- Cd3Mg7S8Se2 (P3m1): r²SCAN E_f -1.38 eV/atom
- AgBiMgNaPdSb (R3m): r²SCAN+rVV10 transparency bandwidth above the lowest plasmon energy 0.00 eV, energy width of the hyperbolic regime 0.00 eV, chroma 43, CIE L* 54, a* value 42, CIE b* -4
- AlFeGaOs2Si3 (P-1): r²SCAN E_f -0.35 eV/atom
- As7Cd4CeLiSr4 (R3m), non-spin-polarized: r²SCAN calculated energy band gap 0.28 eV